{"compound": "RbCeScCl6", "space_group": "#15", "method": "r²SCAN+U", "other spins edge below the valence band top [eV]": 4.61, "other spins edge above the conduction band bottom [eV]": 0.57}